DFT results

At the PBEsol level, a (110) film of ScAg8Zn2 (about 8 Å thick (on the ordered crystal's own axes), with Cu for the outermost Ag) shows a computed E$_{gap}$ of 0.00 eV. According to r2SCAN+rVV10, Rb2RuI6 (Fm-3m) (remark: doubtful: the run may have ended in a false, metastable or unconverged electronic or spin state) has a computed E$_{gap}$ of 0.00 eV. At the HSE06 level, an orthorhombic Cu$_2$GeSe$_2$Te(100) slab (No. 44) (8.1 Å thick) shows a computed E$_{gap}$ of 0.53 eV. According to LDA, a 2D sheet of trigonal Sc$_4$C$_2$F$_3$ (No. 164) (1-layer-thick film) has a computed E$_{gap}$ of 0.00 eV.